Calculated properties

[RPBE//rev-vdW-DF2] the reaction Ru(CH3C(O)CHC(CH2)O)(acac)2* → Ru(acac)2* + CH3C(O)CHC(CH2)O* on Ru(10-11), acac: acetylacetonate (remark: close to its periodic image, so may depend on the cell's size): energy barrier for the surface reaction from the adsorbed initial state = 0.94 eV
[optB88-vdW//rev-vdW-DF2] H loss from adsorbed N2H4 to give NH2NH* and H* on Rh(111) after preadsorption of 1.9 C5H5 per nm², 1.57 nm² cell (remark: the same calculation in rev-vdW-DF2 missed its lab check on clean surfaces' barriers): energy barrier for the surface reaction from the adsorbed initial state = 0.87 eV, transition-state energy relative to the separately adsorbed products = 1.17 eV
[r2SCAN+rVV10//rev-vdW-DF2] the reaction IrH(PF3)4* → IrH(PF3)3* + PF3* on Ir(111) precovered with 5.6 NH per nm², 1.61 nm² cell (remark: the same calculation in rev-vdW-DF2 missed its lab check on clean surfaces' barriers; the layer has a lower arrangement that the search missed; the barrier may be too high, as the path starts above the reactants' lowest state; the layer rearranges into a higher form than its reference, and a lower one may exist; the search may have missed a lower arrangement of the layer; a lower path, on which other bonds change too, may exist; only an estimate, as no saddle converged): energy barrier for the surface reaction from the adsorbed initial state = 0.44 eV, transition-state level on the energy profile, with the gas-phase reactant as zero = -0.59 eV
[RPBE//rev-vdW-DF2] surface reaction Al(CH3)I2_ads → Al(CH3)I_ads + I_ads on single-crystal Mo(110) (remark: a bond is so stretched that an adsorbate may be little more than its pieces; a pose with a barely broken bond is lower): energy barrier for the surface reaction from the adsorbed initial state = 0.13 eV